Cr2(SO4)3 (R-3): theory against experiment

Formation energy
- calculated, vdW-DF-cx: -1.541 eV/atom
- calculated, LAK: -1.786 eV/atom
- calculated, PBE0: -1.694 eV/atom
- calculated, RPBE: -1.325 eV/atom
- calculated, rev-vdW-DF2: -1.555 eV/atom
- calculated, PBEsol: -1.58 eV/atom
- calculated, HSE06: -1.69 eV/atom
- calculated, r2SCANh: -1.776 eV/atom
- calculated, vdW-DF3-opt2: -1.588 eV/atom
- calculated, r2SCAN: -1.728 eV/atom
- calculated, BEEF-vdW, with its ensemble's spread: -1.466 eV/atom
- calculated, optB88-vdW: -1.594 eV/atom
- calculated, PBE: -1.48 eV/atom
- calculated, LDA: -1.8 eV/atom
- lab: -2931 kJ/mol, or -1.7871 eV/atom (formation enthalpy, 298 K)
- lab: -695.7 kcal/mol, or -1.775 eV/atom (formation enthalpy, 298 K)
- lab: -2950 kJ/mol, or -1.799 eV/atom (formation enthalpy, hexagonal, 298 K)
- lab: -3025 kJ/mol, or -1.8442 eV/atom (formation enthalpy, 298 K)

Curie-Weiss temperature
- calculated, r2SCAN+U: 7.3 K
- lab: 11 K (fit above 11 K)

Lattice constant a
- calculated, SCAN: 8.114 Å
- calculated, PBE: 8.241 Å
- calculated, LDA: 8.021 Å
- calculated, vdW-DF-cx: 8.11 Å
- calculated, LAK: 8.148 Å
- calculated, AM05: 8.185 Å
- calculated, revPBE: 8.336 Å
- calculated, PBEsol: 8.129 Å
- calculated, r2SCAN: 8.135 Å
- calculated, HSE06: 8.192 Å
- calculated, PBE0: 8.189 Å
- calculated, B3LYP: 8.272 Å
- calculated, rVV10: 8.161 Å
- calculated, r2SCAN+D4: 8.094 Å
- lab: 8.132 Å (hexagonal)